Computed values

compound & case & functional & remark & result \\
\hline
amorphous InGaZnO4 (cooled at 3 K/ps) & O atom (bonded to 2 In, 1 Ga and 1 Zn; 2.82 Å from the defect) at an O vacancy (charge 0; the missing O was bonded to 1 In and 2 Ga; nearest metals Ga at 1.5 Å, Ga at 1.7 Å, In at 2.4 Å, In at 3.2 Å and Ga at 3.6 Å) & HSE06 on r²SCAN geometries & such values missed their lab check; a learned potential made the glass & ¹⁷O quadrupolar coupling constant C_Q 2.08 MHz \\
amorphous In-Ga-Zn oxide (In:Ga:Zn = 2:2:1) & O atom (bonded to 3 In and 1 Zn at 2.12 to 2.25 Å), defect-free, quenched sample 8 & DFT (r2SCAN) & such values missed their lab check; a learned potential made the glass & ¹⁷O quadrupolar coupling constant C_Q 2.38 MHz; quadrupolar asymmetry 0.83 \\
In-Ga-Zn oxide (amorphous, 5:1:3 metal atomic ratio) & O atom (bonded to 1 In, 1 Ga and 2 Zn; 2.52 Å from the defect) at an O vacancy (charge 0; the missing O was bonded to 2 In, 1 Ga and 1 Zn; nearest metals In at 1.6 Å, In at 2.0 Å, Zn at 2.5 Å, Ga at 2.8 Å and Zn at 3.6 Å) & HSE06 on r²SCAN geometries & such values missed their lab check; a learned potential made the glass; the sign means little, as η is near 1 & ¹⁷O quadrupolar coupling constant C_Q 3.13 MHz \\
In-Ga-Zn oxide (amorphous, 4:2:3 metal atomic ratio) & O atom (bonded to 1 In, 1 Ga and 1 Zn; to 2 In, 1 Ga and 1 Zn without the defect; 2.60 Å from the defect) at an O vacancy (charge +2; the missing O was bonded to 1 In, 1 Ga and 1 Zn; nearest metals Zn at 2.2 Å, In at 2.2 Å, Ga at 2.3 Å, Zn at 3.3 Å and In at 3.4 Å) & HSE06 on r²SCAN geometries & such values missed their lab check; a learned potential made the glass & ¹⁷O quadrupolar coupling constant C_Q 5.01 MHz \\